Computed values

Within r2SCAN, Rb6MgBr8 (space group Fm-3m) is found to have a volumetric mass density of 3.11 g/cm³, a formation energy ΔEcp relative to the most competing phases of 24 meV atom⁻¹ and an energy of cohesion of 3.05 eV atom⁻¹.
silver hexafluoroaluminate (space group No. 12) was studied in r2SCAN+rVV10, where its volumetric mass density equals 6.15 g/cm³, its formation energy ΔEcp relative to the most competing phases equals -3 meV atom⁻¹ and its energy of cohesion equals 4.13 eV atom⁻¹.
CaBa2P2 (space group No. 72) was studied in r2SCAN+rVV10, where its volumetric mass density equals 3.78 g/cm³, its formation energy ΔEcp relative to the most competing phases equals 23 meV atom⁻¹ and its energy of cohesion equals 4.04 eV atom⁻¹.
Within r2SCAN, magnesium hafnate (space group No. 161) is found to have a volumetric mass density of 7.36 g/cm³, a formation energy ΔEcp relative to the most competing phases of 35 meV atom⁻¹ and an energy of cohesion of 6.78 eV atom⁻¹.
Within r2SCAN, Cu4ZrSc5 (space group No. 99) is found to have a volumetric mass density of 5.13 g/cm³, a formation energy ΔEcp relative to the most competing phases of 41 meV atom⁻¹, an energy of cohesion of 4.32 eV atom⁻¹ and a density of states at the Fermi energy of 0.70 per eV per atom.
Within r2SCAN, double perovskite OsScBa2O6 is found to have a volumetric mass density of 7.41 g/cm³, a formation energy ΔEcp relative to the most competing phases of -122 meV atom⁻¹ and an energy of cohesion of 6.10 eV atom⁻¹.
Within r2SCAN, Bi2Pt2O7 (space group Fd-3m) is found to have a volumetric mass density of 10.79 g/cm³, a formation energy ΔEcp relative to the most competing phases of 11 meV atom⁻¹ and an energy of cohesion of 4.23 eV atom⁻¹.
When RbO2 (I4/mmm) is measured, the density is 3.06 g/cm³. RbO2 (space group Immm) was studied in r2SCAN, where its volumetric mass density equals 3.31 g/cm³, its formation energy ΔEcp relative to the most competing phases equals -70 meV atom⁻¹ and its energy of cohesion equals 3.08 eV atom⁻¹.
CoCr9B6 (space group No. 87) was studied in r2SCAN, where its volumetric mass density equals 6.72 g/cm³, its formation energy ΔEcp relative to the most competing phases equals 44 meV atom⁻¹, its energy of cohesion equals 4.85 eV atom⁻¹ and its density of states at the Fermi energy equals 0.54 per eV per atom.
Within r2SCAN, MgCu4Sn-type Ni4MgLa is found to have a volumetric mass density of 7.45 g/cm³, a formation energy ΔEcp relative to the most competing phases of -11 meV atom⁻¹, an energy of cohesion of 4.28 eV atom⁻¹ and a density of states at the Fermi energy of 0.63 per eV per atom.
Within r2SCAN+rVV10, Sn2Bi2Te5 (space group No. 164) is found to have a volumetric mass density of 7.11 g/cm³, a formation energy ΔEcp relative to the most competing phases of 3 meV atom⁻¹ and an energy of cohesion of 3.00 eV atom⁻¹.
BaAlSi5O2N7 (space group P1) was studied in r2SCAN, where its volumetric mass density equals 3.69 g/cm³, its formation energy ΔEcp relative to the most competing phases equals -7 meV atom⁻¹ and its energy of cohesion equals 6.04 eV atom⁻¹.
Within r2SCAN+rVV10, Rb2NaP (space group P63/mmc) is found to have a volumetric mass density of 2.82 g/cm³, a formation energy ΔEcp relative to the most competing phases of -17 meV atom⁻¹ and an energy of cohesion of 1.96 eV atom⁻¹.
Within r2SCAN, Fe3GaAl2 (space group Pmmm) is found to have a volumetric mass density of 6.38 g/cm³, a formation energy ΔEcp relative to the most competing phases of 42 meV atom⁻¹, an energy of cohesion of 4.17 eV atom⁻¹ and a density of states at the Fermi energy of 0.22 per eV per atom.
ordered Mg0.5Cd0.5Te0.25Se0.75 (space group No. 5) was studied in r2SCAN+rVV10, where its volumetric mass density equals 4.61 g/cm³, its formation energy ΔEcp relative to the most competing phases equals 49 meV atom⁻¹ and its energy of cohesion equals 3.11 eV atom⁻¹.
Ga3MnMg2 (space group No. 63) was studied in r2SCAN, where its volumetric mass density equals 5.11 g/cm³, its formation energy ΔEcp relative to the most competing phases equals -10 meV atom⁻¹, its energy of cohesion equals 2.73 eV atom⁻¹ and its density of states at the Fermi energy equals 0.32 per eV per atom.
As measured, Zn(OH)2 (P212121) has a density of 3.05 g/cm³ (288 to 298 K). Within r2SCAN+rVV10, Zn(OH)2 (space group P212121) is found to have a volumetric mass density of 3.21 g/cm³, a formation energy ΔEcp relative to the most competing phases of 8 meV atom⁻¹ and an energy of cohesion of 3.71 eV atom⁻¹.
V2Mo2O11 (space group C2/m) was studied in r2SCAN+U, where its volumetric mass density equals 3.86 g/cm³ and its formation energy ΔEcp relative to the most competing phases equals 30 meV atom⁻¹.
thortveitite-type dicobalt diphosphate was studied in r2SCAN+U+rVV10, where its volumetric mass density equals 4.11 g/cm³ and its formation energy ΔEcp relative to the most competing phases equals 9 meV atom⁻¹.
Sc2NbNi9 (space group P63/mmc) was studied in r2SCAN, where its volumetric mass density equals 8.06 g/cm³, its formation energy ΔEcp relative to the most competing phases equals -1 meV atom⁻¹, its energy of cohesion equals 5.04 eV atom⁻¹ and its density of states at the Fermi energy equals 0.52 per eV per atom.
Within r2SCAN, InRh3 (space group No. 221) is found to have a volumetric mass density of 11.66 g/cm³, an energy of cohesion of 4.85 eV atom⁻¹ and a density of states at the Fermi energy of 0.994 per eV per atom.
Co3FeGe (space group No. 166) was studied in r2SCAN, where its volumetric mass density equals 8.91 g/cm³, its formation energy ΔEcp relative to the most competing phases equals 30 meV atom⁻¹, its energy of cohesion equals 4.68 eV atom⁻¹ and its density of states at the Fermi energy equals 0.35 per eV per atom.
Within r2SCAN+U, VCaSi2O6 (space group No. 15) is found to have a volumetric mass density of 3.57 g/cm³ and a formation energy ΔEcp relative to the most competing phases of -10 meV atom⁻¹.
FeLi3O3 (space group No. 62) was studied in r2SCAN, where its volumetric mass density equals 3.00 g/cm³, its formation energy ΔEcp relative to the most competing phases equals 21 meV atom⁻¹ and its energy of cohesion equals 4.50 eV atom⁻¹.
Sr2NCl (space group R-3m) was studied in r2SCAN, where its volumetric mass density equals 4.05 g/cm³, its formation energy ΔEcp relative to the most competing phases equals -95 meV atom⁻¹ and its energy of cohesion equals 4.10 eV atom⁻¹.
RbLiHgS2 (space group I-4m2) was studied in r2SCAN, where its volumetric mass density equals 4.85 g/cm³, its formation energy ΔEcp relative to the most competing phases equals 5 meV atom⁻¹ and its energy of cohesion equals 2.76 eV atom⁻¹.
Pt7Mn3 (space group No. 12) was studied in r2SCAN, where its volumetric mass density equals 17.00 g/cm³, its formation energy ΔEcp relative to the most competing phases equals 21 meV atom⁻¹, its energy of cohesion equals 5.49 eV atom⁻¹ and its density of states at the Fermi energy equals 0.66 per eV per atom.
AlMgH5 (space group No. 20) was studied in r2SCAN, where its volumetric mass density equals 1.50 g/cm³, its formation energy ΔEcp relative to the most competing phases equals 9 meV atom⁻¹ and its energy of cohesion equals 2.57 eV atom⁻¹.
In experiments on Fe (Fe I, Im-3m), the density is 7.84 g/cm³. In experiments on Fe (Im-3m), the cohesive energy is 99.3 kcal/mol (298 K). Within r2SCAN, elemental iron (space group No. 229) (without spin polarization) is found to have a volumetric mass density of 9.16 g/cm³, an energy of cohesion of 3.61 eV atom⁻¹ and a density of states at the Fermi energy of 2.641 per eV per atom.
Within r2SCAN, IrPr2Si3 (space group No. 191) is found to have a volumetric mass density of 7.30 g/cm³, a formation energy ΔEcp relative to the most competing phases of -25 meV atom⁻¹ and a density of states at the Fermi energy of 0.34 per eV per atom.
Experimentally, Bi4S3 (R-3m) has a density of 7.97 g/cm³ (ikunolite). ikunolite (Bi4S3) was studied in r2SCAN+D4, where its volumetric mass density equals 7.66 g/cm³, its formation energy ΔEcp relative to the most competing phases equals 41 meV atom⁻¹ and its density of states at the Fermi energy equals 0.12 per eV per atom.
When CdO (Fm-3m) is measured, the density is 8.2 g/cm³ (rock-salt) and the cohesive energy is 3.1916 eV per atom (cubic, 0 K). CdO (space group Fm-3m) was studied in r2SCAN, where its volumetric mass density equals 8.18 g/cm³, its formation energy ΔEcp relative to the most competing phases equals -339 meV atom⁻¹ and its energy of cohesion equals 3.21 eV atom⁻¹.